Calculated properties

| Crystal | Space group | System | Theory | Remark | Result |
|---|---|---|---|---|---|
| Sn<sub>2</sub>Pb<sub>3</sub>S<sub>5</sub> | C2/m | (100) surface plane, 10.6 Å film | PBEsol | - | E<sub>vac</sub> − E<sub>CBM</sub> 4.81 eV |
| Pd9CuIn2 | P4/mmm | neutral Pd vacancy (site 1 of 4), 24-atom cell, from the pure elements | r²SCAN | - | formation enthalpy 1.11 eV |
| Y3CuO6 | P-1 | - | SevenNet-l3i5 (machine-learned potential) | - | formation enthalpy -2.78 eV atom⁻¹ |
| TaFeSr<sub>2</sub>O<sub>6</sub> | Fm-3m | nitrogen-for-oxygen substitution, 1 in 24 | r²SCAN | not the ground state | cell length a 7.942 Å; mean distance between the dopant and its 2 nearest neighbours 1.922 Å; volume change per atom -0.452 % |
| PdLaSi | P6<sub>3</sub>/mmc | (11-20) surface plane, 6.3 Å film | PET-OMat-S (machine-learned potential) | - | E<sub>surf</sub> 1.18 J m-2 |
| GeO2 | - | (001) film, about 10 Å thick | HSEsol | - | E<sub>vac</sub> − E<sub>CBM</sub> 5.16 eV |
| NiV<sub>3</sub> | Pm-3n | - | TASK | - | mean density of states in a window of roughly ±0.4 eV centred on E<sub>F</sub> 1.208 states/eV per atom |
| SrZnRhSn2 | P4/nmm | (100) surface, 6.9 Å film | r²SCAN | - | mean distance to the closest neighbouring atom 2.778 Å; vertical distance between the film's topmost and bottommost nuclei 4.821 Å; shortest nearest-neighbor distance 2.586 Å |
| SnHfMg<sub>2</sub>O<sub>6</sub> | R3 | zirconium-for-hafnium substitution, 1 in 4 | r²SCAN-L | doubtful: it includes the strain energy of another functional's geometry | substitution energy 0.49 eV |
| ErSCl | Pmmn | free-standing 2D crystal, 1 layer | HSE06+D3(BJ) | - | largest atomic spin magnetic moment 2.960 μB |
| (0 0 1)-oriented wolframite-type FeMoO₄ surface | P2/c | 4.9-Å-thick slab | HSE06 | - | net magnetization 0.67 μ_B/atom |
| Ta2GaC MAX phase | P63/mmc | Mo substituting for Ta, 1 in 16 | r²SCAN | - | mean density of states in a window of roughly ±0.4 eV centred on E<sub>F</sub> 0.345 states/eV per atom |
| In<sub>2</sub>RuHf<sub>6</sub> | P-62m | neutral ruthenium-on-hafnium antisite defect (13-fold site), 27-atom cell | TM | - | mean density of states in a window of roughly ±0.4 eV centred on E<sub>F</sub> 0.916 states/eV per atom |
| Mo<sub>3</sub>W<sub>2</sub>Nb<sub>4</sub> | P-3m1 | zirconium-for-niobium substitution (14-fold site), 1 in 16 | BLYP | doubtful: it includes the strain energy of another functional's geometry | substitution energy 0.23 eV |
| Ag<sub>5</sub>Pt<sub>4</sub> | I4/mmm | neutral platinum vacancy defect, 27-atom cell | HSE06 | - | mean density of states in a window of roughly ±0.4 eV centred on E<sub>F</sub> 0.378 states/eV per atom |
| HfPb<sub>2</sub>Ba<sub>4</sub>O<sub>8</sub> | I4/mmm | - | WC | doubtful: it includes the strain energy of another functional's geometry | alloy formation enthalpy from the Fm-3m parent compounds Ba<sub>6</sub>HfO<sub>8</sub> and Pb<sub>6</sub>HfO<sub>8</sub> -25.18 meV/atom |
| Ti<sub>2</sub>WO<sub>6</sub> | P-31m | - | HSE06 | - | mean density of states in a window of roughly ±0.2 eV centred on E<sub>F</sub> 0.189 states/eV per atom; spin polarisation near the Fermi level 99.98 %; largest atomic spin magnetic moment 0.772 μB |
| C<sub>2</sub>N<sub>2</sub>H<sub>5</sub>Cl | Cmc2<sub>1</sub> | free-standing 2D crystal, 1 layer | HSE06+D3 | - | computed smallest valence-to-conduction band gap at the same k-point 6.546 eV |
| Ga<sub>3</sub>In<sub>5</sub>As<sub>4</sub>Sb<sub>4</sub> | P1 | neutral gallium-on-indium antisite defect (site 2 of 5), 32-atom cell, from the pure elements | AM05 | doubtful: it includes the strain energy of another functional's geometry | formation enthalpy -0.17 eV |
| CrInS<sub>3</sub> | - | free-standing 2D crystal | r²SCAN | - | ionization potential (IP) 6.56 eV |
| ScLaC | Pmmn | - | PBEsol | - | Debye temperature from elastic constants 246.0 K |
| Ru<sub>6</sub>Ti<sub>5</sub>As | Immm | (001) surface plane, 6.4 Å film | HSE06 | - | work function Φ 4.63 eV |
| AuMg<sub>2</sub>Ba | R3m | (11-20) surface plane, 4.8 Å film | HSE06 | - | mean density of states in a window of roughly ±0.2 eV centred on E<sub>F</sub> 0.552 states/eV per atom |
| Mn5FeCo4 | P4/mmm | (110) surface, 5.9 Å film | MEAM (force field) | - | E<sub>surf</sub> 1.79 J m-2 |